DFT results

Q: What does r2SCAN+D4 give for AgIn₄ [I4/mmm, no. 139] (remark: doubtful: it includes the strain energy of another functional's geometry)?
A: The heat of formation is 0.01 eV/atom.

Task: estimate the PET-OMat-S (machine-learned potential) result for NbS₂ [R3̄m, no. 166] (remark: doubtful: it includes the strain energy of another functional's geometry).
Answer: heat of formation -0.98 eV/atom
Experimentally, NbS2 (phase not stated) has a formation enthalpy of -1.23 eV/atom (298.15 K).

Q: What does SOGGA give for Ca3Ag7Zn2 [R-3m] (remark: doubtful: it includes the strain energy of another functional's geometry)?
A: The heat of formation is -0.22 eV/atom.

Task: estimate the DFT (PBEsol) result for Y₆CoNiTe₂ [Pm, no. 6].
Answer: heat of formation -0.72 eV/atom